Compound; Case; Method; Remark; Transition level below conduction band (+1/0) [eV]; Transition level below conduction band (0/-1) [eV]; Transition level above valence band (+1/-1) [eV]; Transition level above valence band (+1/0) [eV]; Transition level above valence band (0/-1) [eV]
one N atom replacing one O atom in a-InGaZnO4 at a reduced density of 5.53 g/cm³; at an O site originally bonded to Zn at 1.84 Å, Zn at 1.87 Å, In at 2.11 Å; HSE06 (relaxed in HSE06); "a learned potential made the glass; not checked against measurements, and a related check on crystals missed; one site in one model; may include the glass's own relaxation; the glass itself moved as HSE06 relaxed it"; 0.71; 0.76; 2.04; 2.06; 2.01